First-principles data

* Mo2WTaN2 (P2_1/m), -1.5% uniaxial deformation along [100]: SevenNet-0 (machine-learned potential) energy relative to the unstrained cell 1.373 meV/atom, uniaxial stress, positive in tension -2.423 GPa
* Si (C2/m), +2.4% uniaxial strain along [100]: PBEsol energy relative to the unstrained cell 4.266 meV/atom, uniaxial stress, positive in tension 2.806 GPa
* LuLi2 (Fd-3m): SevenNet-l3i5 (machine-learned potential) lowest optical phonon at the zone centre (negative if imaginary) 80.17 cm⁻¹
* Sb4S3Se3, sheet, +1% biaxial strain in its plane: PBE (remark: doubtful) longest distance from Sb to its first shell of neighbours 3.192 Å
* CuPt-ordered InAs0.5Sb0.5 (R3m), biaxial ε_∥ = -0.8%, (11-20) plane: PET-OMat-S (machine-learned potential) energy relative to the unstrained cell 1.109 meV/atom, mean in-plane stress, positive in tension -0.670 GPa
* TaNb2CN2 (P-6m2): PBEsol resistivity times mean free path, ρλ (in the basal plane) 10.07 10⁻¹⁶ Ω m², resistivity times mean free path, ρλ (along c) 45.74 10⁻¹⁶ Ω m², Poisson's ratio (Hill average) 0.243, longitudinal speed of sound in a polycrystal 7.580 km/s, transverse speed of sound in a polycrystal 4.418 km/s, elastic Debye temperature 659.2 K
* GaRu3C (Pm-3m): optB86b-vdW density of states within about 0.2 eV of the Fermi level 0.950 states/eV per atom, shear modulus (Hill average) 127.0 GPa, Young's modulus (Hill average) 328.2 GPa, elastic constant C11 519.1 GPa, elastic constant C12 135.3 GPa, elastic constant C44 95.79 GPa
* AlCu (P-6m2), -2% uniaxial strain along [1-100]: PBEsol lattice constant a 2.726 Å, lattice constant c 4.053 Å, density 5.674 g/cm³, mean distance to the nearest neighbour 2.566 Å, shortest distance from Al to its first shell of neighbours 2.566 Å, longest distance from Al to its first shell of neighbours 2.792 Å; vs experiment: unstrained AlCu (body-centered orthorhombic): density = 5.13 g/cm³
* iron(II) sulfide (P4/nmm): LDA density of states within about 0.2 eV of the Fermi level 0.544 states/eV per atom, mean Fermi velocity 3.035 10⁵ m/s
* titanium orthosilicate (Cmmm): PET-MAD-S 1.6 (machine-learned potential) (remark: without LO-TO splitting) highest zone-center phonon frequency 867 cm-1
* Ti2PbCaO5S (Amm2): HSEsol calculated band gap 2.85 eV
* fluorite cadmium fluoride (Fm-3m), in the CaF2 lattice: r²SCAN+D3(BJ) mean electron effective mass 0.40 m_e; vs experiment: unstrained CdF2 (Fm-3m): electron mass = 0.4 m_e